r2SCAN meta-GGA run on MgZr12Al3 [No. 123], Ni_Al defect (site 2 of 2), sublattice concentration 1/6 finished: a = 4.387 Å, lattice constant c = 17.57 Å, average distance from the dopant site to its 12 nearest neighbors = 3.073 Å, relative variation of the volume per atom = -0.812 %
DFT (PBEsol) run on UCuAs2 [No. 129], (100) surface, film 7.8 angstroms in thickness finished: avg. NN distance rNN = 2.592 Å, film thickness (nucleus to nucleus) = 6.196 Å, minimum interatomic distance = 2.350 Å
r2SCAN+D3(BJ) run on RbScO2 [No. 122] finished: hole conductivity effective mass (directional harmonic mean) = 2.000 m_e
r2SCAN meta-GGA run on Cd2ZnS3 [No. 8], As_S defect (site 5 of 6), sublattice concentration 1/18 finished: a = 15.08 Å, b = 4.055 Å, lattice constant c = 9.566 Å, average distance from the dopant site to its 4 nearest neighbors = 2.510 Å, relative variation of the volume per atom = 0.828 %
DFT (PBEsol) run on Al4N2PAs [No. 8] finished: DOS within ~0.4 eV of EF = 0.133 states/eV per atom
r2SCAN meta-GGA run on RuIr3 [No. 166], (11-20) surface, film 4.0 angstroms in thickness finished: calculated E_gap = 0.0 eV
DFT (PBEsol) run on Pd3Ag [No. 194], (0001) surface, film 6.9 angstroms in thickness finished: calculated E_gap = 0.0 eV
r2SCAN meta-GGA run on Mg2Pb [Fm-3m] finished: DOS within ~0.4 eV of EF = 0.075 states/eV per atom
rVV10 run on NpI3 [No. 63] finished: magnetization M = 1.0 μ_B/atom
SG4 run on PtCuAl4 [No. 12], (001) surface, film 7.0 angstroms in thickness (remark: doubtful: it includes the strain energy of another functional's geometry) finished: surface formation energy = 2.0 J m-2
vdW-DF-C09 run on ordered YAs0.75Sb0.25 [No. 65] finished: DOS within ~0.4 eV of EF = 0.135 states/eV per atom
r2SCAN meta-GGA run on Ca3CdZn2N2As2 [Pm] finished: V/N = 19 Å^3/atom
HSEsol run on MnRhTe [No. 216] finished: DOS within ~0.2 eV of EF = 0.329 states/eV per atom, DOS spin polarization near EF = 51.15 %, largest local spin magnetic moment μ_spin = 4.303 μ_B
MS-PBEl run on Sb3AsS6 [No. 11], Br_S defect (site 3 of 6), sublattice concentration 1/24 (remark: doubtful: it includes the strain energy of another functional's geometry) finished: energy of substitution = -0.8 eV
DFT (PBEsol) run on cubic UNi2Sn, (110) surface, film 4.5 angstroms in thickness finished: work function = 3.6 eV
SevenNet-0 (machine-learned potential) run on LiOsF6 [No. 148], (10-10) surface, film 4.6 angstroms in thickness finished: surface formation energy = 0.1 J m-2
rev-vdW-DF2 run on ζ-Cu10Sn3 [No. 176], Cd_Sn defect, sublattice concentration 1/6 (remark: doubtful) finished: DOS within ~0.4 eV of EF = 0.230 states/eV per atom
PET-OMAD-S (machine-learned potential) run on Mg5PdIn2 [No. 139] finished: bulk elastic modulus = 54 GPa
HSE06 hybrid DFT run on ordered Sn0.1875Ge0.8125 [No. 8], Sb_Sn defect (site 1 of 3), sublattice concentration 1/6 (remark: doubtful: it includes the strain energy of another functional's geometry) finished: energy of substitution = 0.4 eV
PBEsol+DMFT run on ZrCo2P2 [No. 164], (11-20) surface, film 5.4 angstroms in thickness finished: calculated E_gap = 0.0 eV
r2SCAN meta-GGA run on Sr3Ca4Zn [No. 123], (110) surface, film 5.5 angstroms in thickness finished: DOS within ~0.2 eV of EF = 1.153 states/eV per atom
HSE06 hybrid DFT run on InBr2 [No. 52], (001) surface, film 5.2 angstroms in thickness finished: EA = 3.2 eV
EAM (force field) run on PtCu5Ni [P1] finished: G_VRH = 63.19 GPa, E_Hill = 167.1 GPa, maximum phonon frequency at Γ (simulation cell) = 272.9 1/cm, alloy formation enthalpy from the R-3 parent compounds PtNi6 and PtCu6 = 5.453 meV atom⁻¹, polycrystalline Poisson's ratio ν (Hill average) = 0.322, polycrystalline longitudinal sound velocity = 4.535 km s⁻¹
r2SCAN+SOC run on TaVB3 [Cmcm], neutral B-on-V antisite, 50-atom cell finished: DOS within ~0.4 eV of EF = 0.298 states/eV per atom
r2SCAN meta-GGA run on Zr2Ta3C5 [No. 12], N_C defect (site 3 of 3), sublattice concentration 1/15 finished: a = 5.571 Å, b = 3.216 Å, lattice constant c = 13.30 Å, average distance from the dopant site to its 6 nearest neighbors = 2.325 Å, relative variation of the volume per atom = -0.013 %
DFT (PBEsol) run on YPd5Sn [No. 123], neutral V_Pd defect (12-fold site), 28-atom host supercell, chemical potentials taken from the elemental phases finished: ΔEf = 1.8 eV
HSE06 hybrid DFT run on CsIBr2 [No. 166], (11-20) surface, film 6.4 angstroms in thickness finished: calculated minimum direct energy gap = 3.340 eV
HSE06 hybrid DFT run on Mg2Cd2STe3 [Cm] finished: calculated minimum direct energy gap = 2.050 eV
optB86b-vdW run on In7P2As3Sb2 [No. 8], Fe_In defect (site 1 of 7), sublattice concentration 1/21 (remark: doubtful: the moment doesn't fit the electron count, so bands are partly filled on this k-mesh) finished: net μ_spin per cell = 3.197 μ_B, largest local spin magnetic moment μ_spin = 2.754 μ_B
r2SCAN meta-GGA run on ordered Y3Ta0.5Nb0.5O7 [No. 5] finished: calculated E_gap = 3.6 eV
r2SCAN meta-GGA run on Ni12P5 [P-1] finished: DOS within ~0.4 eV of EF = 0.534 states/eV per atom
r2SCAN meta-GGA run on MgSnFeF6 [No. 5], neutral V_F defect (site 1 of 3), 27-atom host supercell, chemical potentials taken from the elemental phases finished: ΔEf = 5.2 eV